First-principles data

Crystal & Symmetry & Case & Functional & Remark & Result \\
\hline
olivine-type Mg$_2$GeS$_4$ & - & - & r2SCAN & - & crystallographic density D$_x$ 2.87 g/cc; formation energy ΔE$_{cp}$ relative to the most competing phases -38 meV per atom; energy of cohesion 3.90 eV/atom \\
CaTiTaVCo$_2$RuSb$_4$ & R3m, #160 & temperature: 300 & Boltzmann equation in r2SCAN & - & orientation-averaged phonon thermal conductivity at 300 K from r²SCAN Boltzmann transport calculations 6.91 W m-1 K-1; lattice thermal conductivity along the least conductive direction at 300 K (r2SCAN) 3.28 W m-1 K-1; r2SCAN anisotropy ratio (max/min) of the lattice thermal conductivity κ$_L$ at 300 K 2.7; mode-averaged phonon linewidth normalized by frequency at 300 K with the r2SCAN meta-GGA 0.6 %; relative coherence contribution to the lattice thermal conductivity at 300 K (BTE, r2SCAN) 2.26 % \\
Pb4MgS5 & C2/m & - & r2SCAN+rVV10 & - & formation enthalpy -0.84 eV/atom \\
Cs2Li2HfO4 & P42/mcm & (001) surface & r2SCAN & - & ionization energy 3.56 eV \\
BaNi$_2$Ge$_2$ (102) surface & I4/mmm, #139 & spin-unpolarized & r2SCAN & - & work function Φ 3.79 eV \\
Zn$_2$Al$_7$Zr$_{21}$N$_{33}$ & Cm, #8 & - & r2SCAN & - & formation enthalpy -1.68 eV/atom \\
SrCa$_3$Sb$_4$S$_8$F$_4$ & P1, #1 & - & at 0 K, r2SCAN & - & maximum clamped Pockels coefficient r^S 29.08 pm/V; maximum clamped electro-optic figure of merit n³r 686.6 pm/V; largest clamped electro-optic figure of merit n³r/ε with ε along the field 38.66 pm/V \\
Sc$_4$GaO (041) surface & Cmcm, #63 & - & r2SCAN & perhaps lowered by a distortion & surface energy σ 1.21 J m-2 \\
Fe$_6$Ga$_2$GeAsTe$_6$ & P3m1, #156 & - & r2SCAN & - & theoretical energy band gap 0.00 eV \\
Sr3PbSeS3 & Pm-3m & - & r2SCAN+rVV10 & - & net magnetization 0.00 μB per atom \\
GeSi3C4 & Pmn21 & - & HSE06 & - & theoretical min. direct gap 3.49 eV \\
KLa2Sc2Ru2As2O5 & I4/mmm & (105) surface & r2SCAN & - & work function Φ 2.29 eV \\
Cs$_2$CoTeO$_6$ & P$\bar{3}$m1, #164 & - & r2SCAN+U & - & compression modulus 37 GPa \\
CuBe$_2$BS$_4$ & I$\bar{4}$, #82 & temperature: 300 & Boltzmann equation in the hybrid HSE06 & - & average κ$_L$ at 300 K (HSE06, BTE) 23.00 W m-1 K-1; min. principal κ$_L$ (300 K, BTE, HSE06) 21.40 W m-1 K-1; κ$_L$ anisotropy (max/min) at 300 K from the HSE06 phonon BTE 1.11; average fractional linewidth Γ/ω at T = 300 K from the HSE06 phonon BTE 0.76 %; proportion of lattice thermal conductivity due to interband phonon tunnelling at 300 K (Boltzmann transport, HSE06) 0.58 % \\
LiPt$_4$Te$_4$ & R$\bar{3}$m, #166 & - & r2SCAN+D4 & - & elastic shear modulus 30 GPa; Young's modulus E 78 GPa \\
SnGe$_4$Se$_5$ (11$\bar{2}$0) surface & R3m, #160 & - & r2SCAN+rVV10 & - & ionization energy 5.03 eV \\